Q: What does HSEsol+SOC give for a (100)-oriented surface of MoPt2 in Immm (5.5 Å thick film)?
A: The E_vac − E_F is 5.20 eV.

Task: estimate the BLYP result for a (100)-oriented surface of ZrVSb in I4/mmm (8.0 Å thick film).
Answer: E_vac − E_F 3.46 eV

Task: estimate the DFT-LDA result for a film with its surfaces parallel to the (001) planes of ZrWSi (thickness: approx. 8 Å, indexing: ordered cell, substitution: Ta for outermost Zr).
Answer: E_vac − E_F 4.93 eV

Task: estimate the HSE result for a (100)-oriented surface of Ta6Nb in C2/m (5.1 Å thick film).
Answer: E_vac − E_F 4.08 eV

Q: What does PBEsol+SOC give for the (110) surface of HfFeRhAl in F-43m (4.3 Å film)?
A: The E_vac − E_F is 4.23 eV.

Task: estimate the r2SCAN+D4+SOC result for a (010)-oriented surface of La6NSe3S2 in C2/m (18.4 Å thick film).
Answer: E_vac − E_F 2.51 eV

Q: What does DFT-LDA give for an atomically thin sheet of NbSnS2Se2 in C2/m (layer count 2)?
A: The E_vac − E_F is 5.76 eV.

Task: estimate the HSE result for a (10-10)-oriented surface of BaNi3 in P63/mmc (10.6 Å thick film) (remark: doubtful).
Answer: E_vac − E_F 2.78 eV

Q: What does GGA-PBEsol give for a (110)-oriented surface of V2MoRu3 in P4/mmm (8.2 Å thick film)?
A: The E_vac − E_F is 4.70 eV.

Q: What does GGA-PBEsol give for the (001) surface of V2Al3 in P4132 (10.0 Å film)?
A: The E_vac − E_F is 4.24 eV.

Q: What does GGA-PBEsol give for a film with its surfaces parallel to the (100) planes of TiWCu (thickness: approx. 8 Å, indexing: ordered cell, substitution: Pt for outermost Cu)?
A: The E_vac − E_F is 4.16 eV.

Q: What does r²SCAN give for a (101)-oriented surface of Ba3Ti2O6 in I4/mmm (7.8 Å thick film)?
A: The E_vac − E_F is 2.17 eV.